Relaxed structures from a DFT study of interstitial Li at the Ga core of the Lomer edge dislocation in GaP (F-43m)

They can include metastable forms and reference structures, such as a clean host or a free molecule. Learned potentials proposed many of the starting structures, and made any amorphous part.

The defect in the dipole's cell (Ga280LiP280, charge +2, net moment 1 μB), relaxed in r2SCAN:
561
Lattice="19.1433 -19.3605 -1.9294 19.1434 19.3605 1.9258 0 0 15.4207" pbc="T T T"
Ga 19.17 -17.299 -0.003
P 17.366 -15.867 -0.002
P 21.186 -15.916 -0.002
Ga 19.657 -11.769 -0.002
Ga 23.495 -11.801 -0.003
Ga 15.911 -11.673 -0.002
Ga 12.147 -11.51 -0.001
P 25.492 -10.452 -0.003
P 21.594 -10.387 -0.003
P 10.207 -10.257 -0.001
P 14.078 -10.264 -0.002
P 17.819 -10.335 -0.001
Ga 8.285 -6.431 -0.004
Ga 12.129 -6.431 -0.004
Ga 15.876 -6.309 -0.001
Ga 19.597 -6.222 -0.003
Ga 23.453 -6.206 -0.003
Ga 27.38 -6.121 -0.003
Ga 31.321 -6.121 -0.003
P 10.207 -5.188 -0.009
P 6.465 -5.019 -0.003
P 13.95 -5.02 -0.004
P 17.658 -4.839 -0.002
P 21.469 -4.826 -0.002
P 25.355 -4.768 -0.003
P 33.346 -4.768 -0.003
P 29.351 -4.653 -0.003
Ga 8.997 -1.162 -0.018
Ga 11.418 -1.163 -0.018
Ga 5.315 -0.781 -0.006
Ga 15.099 -0.781 -0.007
Ga 1.463 -0.712 -0.002
Ga 18.952 -0.712 -0.003
Ga 22.834 -0.668 -0.003
Ga 35.868 -0.668 -0.004
Ga 26.783 -0.574 -0.003
Ga 31.918 -0.574 -0.003
P 18.791 -18.644 1.925
Ga 17.584 -14.507 1.925
Ga 21.397 -14.547 1.924
P 23.408 -13.199 1.925
P 19.543 -13.137 1.925
P 15.837 -12.995 1.926
Ga 10.207 -8.971 1.926
Ga 14.073 -8.976 1.926
Ga 17.825 -8.996 1.925
Ga 21.601 -8.996 1.924
Ga 25.486 -9.019 1.924
Ga 29.351 -9.024 1.924
P 8.269 -7.712 1.926
P 12.144 -7.712 1.925
P 15.944 -7.622 1.926
P 19.69 -7.589 1.924
P 23.531 -7.61 1.924
P 27.417 -7.559 1.924
Ga 10.207 -3.923 1.915
Ga 6.554 -3.719 1.929
Ga 13.861 -3.719 1.928
Ga 17.473 -3.485 1.924
Ga 21.289 -3.452 1.925
Ga 25.225 -3.37 1.924
Ga 33.477 -3.371 1.924
Ga 29.351 -3.221 1.924
P 8.469 -2.447 1.888
P 11.945 -2.448 1.888
P 4.918 -2.119 1.924
P 15.497 -2.119 1.923
P 19.283 -2.061 1.925
P 23.143 -2.03 1.925
P 35.558 -2.03 1.924
P 27.152 -1.926 1.925
P 31.55 -1.926 1.924
Ga 7.877 1.854 1.913
Ga 12.537 1.853 1.913
Ga 3.889 2.022 1.923
Ga 16.526 2.022 1.922
Ga 20.388 2.062 1.925
Ga 24.174 2.119 1.925
Ga 34.527 2.119 1.923
Ga 27.7 2.575 1.924
Ga 31 2.574 1.924
P 10.207 3.005 1.921
P 5.999 3.334 1.928
P 14.414 3.333 1.927
P 18.371 3.445 1.926
P 22.191 3.494 1.926
P 25.756 3.771 1.925
P 32.944 3.771 1.924
P 29.35 4.121 1.925
Ga 8.27 7.429 1.925
Ga 12.145 7.429 1.925
Ga 16.062 7.559 1.926
Ga 19.901 7.591 1.926
Ga 23.646 7.688 1.925
Ga 27.411 7.851 1.925
P 10.207 8.89 1.926
P 14.066 8.909 1.926
P 17.963 8.973 1.926
P 21.738 9.026 1.926
P 25.479 9.097 1.925
Ga 19.96 13.138 1.926
Ga 23.682 13.052 1.926
Ga 16.105 13.154 1.926
P 18.088 14.535 1.926
P 21.9 14.521 1.925
Ga 23.493 -11.797 3.849
P 10.207 -5.181 3.849
Ga 8.895 -1.273 3.846
Ga 11.519 -1.273 3.845
Ga 10.207 4.477 3.848
Ga 19.168 -17.299 3.853
P 17.366 -15.866 3.852
P 21.185 -15.915 3.851
Ga 19.656 -11.769 3.851
Ga 15.91 -11.673 3.853
Ga 12.147 -11.51 3.853
P 25.492 -10.452 3.852
P 21.592 -10.385 3.851
P 10.207 -10.257 3.853
P 14.078 -10.264 3.853
P 17.819 -10.334 3.852
Ga 8.287 -6.431 3.854
Ga 12.127 -6.431 3.853
Ga 15.878 -6.312 3.854
Ga 19.598 -6.224 3.852
Ga 23.453 -6.207 3.852
Ga 27.38 -6.122 3.852
Ga 31.322 -6.122 3.852
P 6.464 -5.021 3.855
P 13.95 -5.021 3.854
P 17.658 -4.839 3.851
P 21.469 -4.826 3.852
P 25.355 -4.768 3.852
P 33.346 -4.769 3.852
P 29.351 -4.653 3.852
Ga 5.316 -0.79 3.852
Ga 15.098 -0.79 3.851
Ga 1.467 -0.713 3.854
Ga 18.947 -0.714 3.852
Ga 22.831 -0.669 3.852
Ga 35.87 -0.669 3.851
Ga 26.782 -0.574 3.852
Ga 31.919 -0.574 3.852
P 7.457 0.528 3.853
P 12.957 0.527 3.853
P 3.527 0.676 3.854
P 16.887 0.676 3.852
P 20.766 0.716 3.853
P 24.655 0.787 3.853
P 34.047 0.787 3.851
P 28.23 1.296 3.852
P 30.47 1.295 3.852
Ga 6.156 4.726 3.852
Ga 14.258 4.725 3.851
Ga 18.16 4.813 3.852
Ga 21.974 4.853 3.853
Ga 25.658 5.092 3.852
Ga 33.043 5.091 3.852
Ga 29.35 5.366 3.852
P 8.248 5.98 3.853
P 12.166 5.98 3.853
P 16.149 6.161 3.853
P 20.015 6.223 3.853
P 23.72 6.365 3.852
P 27.417 6.571 3.852
P 31.284 6.571 3.852
Ga 14.071 10.342 3.853
Ga 17.957 10.364 3.852
Ga 21.732 10.365 3.853
Ga 25.484 10.385 3.853
P 16.027 11.75 3.853
P 23.613 11.739 3.853
P 12.14 11.802 3.854
P 19.867 11.771 3.853
Ga 18.269 15.908 3.853
Ga 22.085 15.875 3.852
P 20.275 17.3 3.852
P 18.783 -18.644 5.78
Ga 17.582 -14.507 5.78
Ga 21.393 -14.547 5.778
P 23.402 -13.193 5.776
P 19.54 -13.135 5.779
P 15.836 -12.995 5.78
Ga 10.207 -8.972 5.781
Ga 14.073 -8.976 5.781
Ga 17.826 -8.997 5.78
Ga 21.601 -8.997 5.779
Ga 25.486 -9.019 5.779
Ga 29.351 -9.024 5.779
P 8.271 -7.712 5.782
P 12.143 -7.712 5.782
P 15.945 -7.625 5.78
P 19.69 -7.59 5.779
P 23.531 -7.61 5.779
P 27.417 -7.559 5.78
Ga 10.206 -3.942 5.79
Ga 6.549 -3.722 5.785
Ga 13.864 -3.722 5.783
Ga 17.476 -3.489 5.78
Ga 21.29 -3.453 5.78
Ga 25.225 -3.371 5.779
Ga 33.476 -3.371 5.779
Ga 29.351 -3.222 5.779
P 8.474 -2.457 5.805
P 11.939 -2.458 5.804
P 4.914 -2.122 5.781
P 15.499 -2.122 5.779
P 19.284 -2.062 5.78
P 23.144 -2.031 5.78
P 35.557 -2.031 5.779
P 27.152 -1.926 5.779
P 31.549 -1.926 5.779
Ga 7.876 1.855 5.787
Ga 12.537 1.855 5.786
Ga 3.885 2.021 5.783
Ga 16.529 2.021 5.781
Ga 20.39 2.061 5.78
Ga 24.175 2.119 5.78
Ga 34.527 2.119 5.779
Ga 27.7 2.575 5.779
Ga 31 2.574 5.779
P 10.207 3.001 5.78
P 5.998 3.333 5.779
P 14.416 3.332 5.778
P 18.372 3.445 5.78
P 22.192 3.494 5.78
P 25.757 3.772 5.78
P 32.943 3.771 5.779
P 29.35 4.121 5.78
Ga 8.27 7.429 5.78
Ga 12.144 7.429 5.78
Ga 16.064 7.563 5.778
Ga 19.901 7.592 5.779
Ga 23.647 7.687 5.78
Ga 27.411 7.85 5.78
P 10.207 8.89 5.782
P 14.065 8.908 5.781
P 17.965 8.975 5.78
P 21.739 9.027 5.779
P 25.479 9.097 5.78
Ga 23.68 13.049 5.781
Ga 19.959 13.137 5.78
Ga 16.105 13.153 5.781
P 18.089 14.535 5.78
P 21.9 14.521 5.779
Ga 19.157 -17.3 7.708
P 17.359 -15.865 7.708
P 21.166 -15.909 7.708
Ga 19.657 -11.769 7.707
Ga 23.494 -11.798 7.707
Ga 15.91 -11.673 7.708
Ga 12.147 -11.51 7.709
P 25.492 -10.452 7.707
P 21.593 -10.386 7.707
P 10.207 -10.257 7.709
P 14.078 -10.264 7.709
P 17.819 -10.335 7.708
Ga 8.286 -6.434 7.713
Ga 12.127 -6.434 7.713
Ga 15.879 -6.313 7.707
Ga 19.599 -6.224 7.707
Ga 23.453 -6.207 7.707
Ga 27.38 -6.121 7.707
Ga 31.321 -6.121 7.707
P 10.207 -5.188 7.724
P 6.462 -5.026 7.711
P 13.951 -5.026 7.71
P 17.659 -4.842 7.708
P 21.47 -4.826 7.707
P 25.355 -4.768 7.707
P 33.346 -4.768 7.707
P 29.351 -4.653 7.707
Ga 8.969 -1.205 7.713
Ga 11.444 -1.205 7.712
Ga 5.296 -0.794 7.714
Ga 15.117 -0.794 7.713
Ga 1.456 -0.715 7.71
Ga 18.958 -0.715 7.708
Ga 22.836 -0.669 7.708
Ga 35.865 -0.669 7.706
Ga 26.784 -0.575 7.707
Ga 31.917 -0.574 7.707
P 7.413 0.519 7.707
P 13 0.518 7.706
P 3.509 0.673 7.708
P 16.904 0.673 7.706
P 20.774 0.716 7.707
P 24.659 0.787 7.708
P 34.043 0.787 7.706
P 28.23 1.296 7.707
P 30.47 1.295 7.707
Ga 10.207 4.473 7.699
Ga 6.149 4.736 7.695
Ga 14.264 4.736 7.694
Ga 18.165 4.814 7.706
Ga 21.975 4.853 7.708
Ga 25.658 5.092 7.707
Ga 33.042 5.091 7.707
Ga 29.35 5.366 7.707
P 8.248 5.978 7.71
P 12.166 5.978 7.71
P 16.155 6.167 7.705
P 20.017 6.225 7.707
P 23.721 6.366 7.707
P 27.417 6.571 7.707
P 31.283 6.571 7.707
Ga 14.071 10.342 7.708
Ga 17.956 10.363 7.708
Ga 21.731 10.363 7.707
Ga 25.484 10.385 7.708
P 16.027 11.75 7.708
P 23.612 11.736 7.707
P 12.14 11.802 7.709
P 19.867 11.77 7.708
Ga 18.267 15.907 7.708
Ga 22.081 15.872 7.708
P 20.273 17.298 7.707
P 18.782 -18.645 9.636
Ga 17.582 -14.507 9.636
Ga 21.392 -14.546 9.638
P 23.4 -13.191 9.637
P 19.539 -13.134 9.636
P 15.835 -12.995 9.636
Ga 10.207 -8.972 9.638
Ga 14.074 -8.977 9.637
Ga 17.826 -8.997 9.635
Ga 21.602 -8.997 9.635
Ga 25.486 -9.018 9.635
Ga 29.351 -9.024 9.635
P 8.269 -7.714 9.64
P 12.144 -7.714 9.64
P 15.946 -7.624 9.636
P 19.691 -7.59 9.635
P 23.531 -7.61 9.635
P 27.417 -7.559 9.635
Ga 10.207 -3.899 9.642
Ga 6.556 -3.723 9.639
Ga 13.858 -3.723 9.639
Ga 17.48 -3.489 9.636
Ga 21.293 -3.453 9.635
Ga 25.227 -3.371 9.635
Ga 33.475 -3.371 9.635
Ga 29.351 -3.221 9.635
P 8.449 -2.445 9.644
P 11.965 -2.445 9.643
P 4.908 -2.131 9.638
P 15.506 -2.131 9.636
P 19.289 -2.064 9.636
P 23.147 -2.031 9.635
P 35.554 -2.031 9.634
P 27.153 -1.926 9.635
P 31.548 -1.926 9.634
Ga 7.727 1.867 9.639
Ga 12.691 1.864 9.639
Ga 3.849 2.016 9.639
Ga 16.566 2.015 9.637
Ga 20.401 2.06 9.636
Ga 24.179 2.119 9.635
Ga 34.523 2.119 9.634
Ga 27.701 2.575 9.635
Ga 30.999 2.575 9.635
P 10.206 3.001 9.638
P 5.933 3.371 9.637
P 14.482 3.371 9.637
P 18.392 3.451 9.636
P 22.199 3.495 9.636
P 25.759 3.772 9.635
P 32.941 3.772 9.634
P 29.35 4.122 9.635
Ga 8.269 7.429 9.638
Ga 12.145 7.429 9.637
Ga 16.063 7.562 9.636
Ga 19.901 7.591 9.635
Ga 23.647 7.688 9.635
Ga 27.411 7.85 9.635
P 10.207 8.889 9.637
P 14.065 8.909 9.636
P 17.965 8.974 9.636
P 21.738 9.026 9.635
P 25.479 9.097 9.636
Ga 23.678 13.047 9.635
Ga 19.958 13.136 9.636
Ga 16.104 13.153 9.636
P 18.087 14.534 9.636
P 21.897 14.519 9.635
Li 10.21 0.377 9.689
Ga 19.166 -17.299 11.563
P 17.364 -15.866 11.563
P 21.181 -15.914 11.563
Ga 19.656 -11.768 11.564
Ga 23.493 -11.797 11.566
Ga 15.911 -11.674 11.564
Ga 12.147 -11.511 11.564
P 25.491 -10.451 11.562
P 21.592 -10.385 11.564
P 10.207 -10.258 11.565
P 14.079 -10.265 11.564
P 17.818 -10.333 11.564
Ga 8.289 -6.425 11.565
Ga 12.125 -6.425 11.564
Ga 15.879 -6.313 11.564
Ga 19.6 -6.224 11.563
Ga 23.454 -6.207 11.563
Ga 27.38 -6.121 11.562
Ga 31.321 -6.122 11.562
P 10.207 -5.175 11.565
P 6.459 -5.027 11.565
P 13.955 -5.028 11.564
P 17.661 -4.842 11.564
P 21.471 -4.826 11.563
P 25.356 -4.768 11.562
P 33.345 -4.769 11.562
P 29.351 -4.653 11.562
Ga 8.968 -1.219 11.591
Ga 11.445 -1.22 11.591
Ga 5.298 -0.795 11.564
Ga 15.116 -0.796 11.563
Ga 1.456 -0.715 11.566
Ga 18.958 -0.715 11.564
Ga 22.836 -0.669 11.563
Ga 35.865 -0.669 11.562
Ga 26.784 -0.575 11.563
Ga 31.917 -0.574 11.562
P 7.417 0.516 11.568
P 12.996 0.515 11.568
P 3.51 0.671 11.567
P 16.904 0.671 11.566
P 20.775 0.716 11.564
P 24.659 0.787 11.563
P 34.042 0.787 11.562
P 28.23 1.296 11.562
P 30.47 1.295 11.562
Ga 10.207 4.468 11.58
Ga 6.147 4.738 11.579
Ga 14.267 4.738 11.579
Ga 18.166 4.815 11.566
Ga 21.976 4.853 11.563
Ga 25.659 5.092 11.563
Ga 33.042 5.092 11.562
Ga 29.35 5.366 11.562
P 8.248 5.978 11.564
P 12.166 5.977 11.564
P 16.157 6.169 11.566
P 20.018 6.226 11.564
P 23.722 6.366 11.563
P 27.417 6.572 11.563
P 31.283 6.571 11.562
Ga 14.072 10.342 11.564
Ga 17.956 10.363 11.564
Ga 21.731 10.364 11.563
Ga 25.483 10.384 11.564
P 16.027 11.75 11.564
P 23.611 11.736 11.563
P 12.14 11.802 11.564
P 19.866 11.77 11.564
Ga 18.264 15.907 11.564
Ga 22.077 15.871 11.564
P 20.268 17.297 11.563
P 18.786 -18.644 13.491
Ga 17.584 -14.508 13.491
Ga 21.397 -14.547 13.491
P 23.408 -13.199 13.491
P 19.543 -13.136 13.491
P 15.837 -12.996 13.492
Ga 10.207 -8.971 13.492
Ga 14.074 -8.975 13.491
Ga 17.826 -8.996 13.492
Ga 21.601 -8.996 13.491
Ga 25.486 -9.018 13.49
Ga 29.351 -9.024 13.49
P 8.269 -7.713 13.49
P 12.144 -7.713 13.49
P 15.945 -7.623 13.493
P 19.69 -7.59 13.491
P 23.531 -7.61 13.49
P 27.417 -7.559 13.49
Ga 10.207 -3.906 13.493
Ga 6.561 -3.715 13.487
Ga 13.854 -3.716 13.486
Ga 17.477 -3.485 13.49
Ga 21.292 -3.453 13.491
Ga 25.226 -3.37 13.49
Ga 33.475 -3.371 13.49
Ga 29.351 -3.221 13.49
P 8.457 -2.444 13.504
P 11.957 -2.445 13.504
P 4.911 -2.126 13.494
P 15.503 -2.126 13.493
P 19.288 -2.063 13.492
P 23.146 -2.031 13.491
P 35.555 -2.031 13.49
P 27.153 -1.926 13.49
P 31.549 -1.926 13.49
Ga 7.862 1.854 13.493
Ga 12.551 1.854 13.493
Ga 3.88 2.021 13.493
Ga 16.534 2.021 13.492
Ga 20.392 2.061 13.491
Ga 24.176 2.119 13.491
Ga 34.526 2.119 13.489
Ga 27.7 2.575 13.49
Ga 31 2.575 13.49
P 10.207 2.993 13.495
P 5.989 3.336 13.492
P 14.424 3.336 13.492
P 18.376 3.446 13.492
P 22.194 3.494 13.491
P 25.757 3.772 13.49
P 32.943 3.772 13.49
P 29.35 4.122 13.49
Ga 8.269 7.43 13.492
Ga 12.145 7.429 13.492
Ga 16.065 7.563 13.495
Ga 19.902 7.592 13.492
Ga 23.646 7.687 13.491
Ga 27.41 7.85 13.491
P 10.207 8.89 13.491
P 14.066 8.909 13.491
P 17.965 8.975 13.493
P 21.739 9.027 13.492
P 25.478 9.095 13.491
Ga 23.679 13.048 13.491
Ga 19.958 13.137 13.492
Ga 16.104 13.153 13.492
P 18.087 14.534 13.491
P 21.896 14.519 13.492
P 7.422 0.527 15.415
P 12.992 0.526 15.415
P 3.516 0.674 15.42
P 16.898 0.674 15.418
P 20.771 0.717 15.418
P 24.657 0.787 15.418
P 34.044 0.787 15.417
P 28.23 1.296 15.418
P 30.47 1.295 15.418
Ga 10.207 4.478 15.416
Ga 6.156 4.724 15.421
Ga 14.259 4.724 15.421
Ga 18.161 4.813 15.419
Ga 21.974 4.853 15.419
Ga 25.658 5.092 15.418
Ga 33.043 5.091 15.418
Ga 29.35 5.366 15.418
P 8.247 5.98 15.418
P 12.167 5.98 15.418
P 16.149 6.161 15.42
P 20.015 6.224 15.419
P 23.72 6.365 15.419
P 27.417 6.571 15.418
P 31.284 6.571 15.418
Ga 14.071 10.342 15.419
Ga 17.957 10.364 15.42
Ga 21.732 10.365 15.42
Ga 25.484 10.385 15.417
P 16.027 11.75 15.419
P 23.612 11.738 15.42
P 12.14 11.802 15.419
P 19.867 11.771 15.42
Ga 18.266 15.908 15.419
Ga 22.081 15.875 15.418
P 20.269 17.298 15.419
